Q: What does PET-OMat-S (machine-learned potential) give for K2SnCl6 (space group P21/c)?
A: The energy relative to the Fm-3m structure is -13.94 meV/atom.

Task: estimate the PBEsol result for ordered Ba₀.₅Sr₀.₅ZrO₃ (space group No. 123).
Answer: energy relative to the Fm-3m structure -2.68 meV/atom

Q: What does SCAN give for fluorite-type Al₂Cu (space group No. 225) (I4/mmm starting geometry) (remark: doubtful: it includes the strain energy of another functional's geometry)?
A: The energy relative to the Fm-3m structure is -0.83 meV/atom.

Q: What does LDA give for ZrS2 (space group I41/amd) (remark: doubtful: it includes the strain energy of another functional's geometry)?
A: The energy relative to the Fm-3m structure is -88.92 meV/atom.

Task: estimate the SevenNet-l3i5+D3(BJ) (machine-learned potential) result for Rb2S (space group Pnma).
Answer: energy relative to the Fm-3m structure -4.76 meV/atom

Q: What does SevenNet-0+D3(BJ) (machine-learned potential) give for Ba₂BiO₆Ta (space group No. 12)?
A: The energy relative to the Fm-3m structure is -15.42 meV/atom.

Q: What does rigid-ion Morse (force field) give for ordered BaZr₀.₅Ti₀.₅O₃ (space group No. 99) (remark: doubtful)?
A: The energy relative to the Fm-3m structure is 7.04 meV/atom.

Q: What does RPBE give for AlBa₂O₆Ta (space group No. 225) (R-3 starting geometry)?
A: The energy relative to the Fm-3m structure is 0.01 meV/atom, the Poisson's ratio (Hill average) is 0.240, the longitudinal speed of sound in a polycrystal is 6.140 km/s, the transverse speed of sound in a polycrystal is 3.592 km/s and the elastic Debye temperature is 501.0 K.

Q: What does PBEsol give for monoclinic BaBiO₃ (space group No. 12)?
A: The energy relative to the Fm-3m structure is -23.53 meV/atom.

Task: estimate the PBE result for Cu2Te (space group I41/amd).
Answer: energy relative to the Fm-3m structure 51.91 meV/atom

Task: estimate the PET-OMAD-S (machine-learned potential) result for tetragonal Br₆K₂Sn.
Answer: energy relative to the Fm-3m structure -8.99 meV/atom

Task: estimate the PW91 result for monoclinic Ba₂BiO₆Sb (remark: doubtful: it includes the strain energy of another functional's geometry).
Answer: energy relative to the Fm-3m structure -11.39 meV/atom

Q: What does WC give for Li3La (space group P4/mmm) (remark: doubtful: it includes the strain energy of another functional's geometry)?
A: The energy relative to the Fm-3m structure is 73.22 meV/atom.